First-principles data

Within r2SCAN+U, the (100) facet of franklinite (ZnFe₂O₄) (on: anion) is found to have a H adsorption energy at an anion site of -1.05 eV.

Within DFT-HSE06, ZnSnSb₂ [I-42d] is found to have a theoretical band-gap energy of 0.49 eV. In the lab, ZnSnSb2 (I-42d) shows a band gap of 0.4 eV (chalcopyrite, 298 K).

K₂AgVSe₄ [Fddd] was studied in r2SCAN+rVV10, where its net spin moment equals 0.00 μB per atom.

Within DFT-r2SCAN, the (201) surface of LaNi4Pt [Cmmm] is found to have a surface energy per unit area of 1.81 J/m^2.

RbSr2Nb3O10 [P4/mbm] was studied in DFT-r2SCAN, where its theoretical direct gap Eg^dir equals 2.45 eV.

Fe3Co7 [C2/m] was studied in DFT-r2SCAN (remark: 74% if the elements aren't told apart), where its Wulff area fraction of the main facet family equals 27 %.

Within DFT-r2SCAN, Gd₂Pd₂In [P4/mbm] is found to have a maximum on-site magnetic moment of 7.07 Bohr magnetons, a μ0M of 0.00 T, an abs((N_↑ − N_↓)/(N_↑ + N_↓)) at EF of 0.00 % and a FM stabilisation energy against the most favourable competing order of -10 meV per magnetic atom.

alpha-LaB₃O₆ was studied in DD-RSH-CAM with spin-orbit coupling, where its theoretical lowest direct band-to-band transition energy minus band gap in DD-RSH-CAM equals 0.01 eV.

Within G₀W₀@r2SCAN, Dy₂TeS₂ [Immm] (start: r²SCAN, carriers: holes) (remark: without spin-orbit coupling) is found to have a mh* (G0W0, lightest direction) of 0.21 m0, a hole mass mh at the G_0W_0 level (max. over directions) of 2.61 m0, an assured hole DOS mass mdh from single-shot GW of 0.74 m0, a G0W0 Fermi surface complexity factor for holes of 2.2 and an assured G₀W₀ valence-band complexity factor of 2.2.

Mn₂SiS₄ olivine was studied in DFT-r2SCAN, where its maximum on-site magnetic moment equals 4.34 Bohr magnetons, its μ0M equals 0.00 T and its FM stabilisation energy against the most favourable competing order equals -64 meV per magnetic atom.

La₂Zn₂O₅ [C2/c] was studied in DFT-r2SCAN, where its average volume per atom equals 14.3 Å³/atom.

AgCd₂InS₄ [Pmn2₁] was studied in DFT-r2SCAN (remark: without LO-TO splitting), where its highest Γ-point phonon frequency equals 320 cm-1.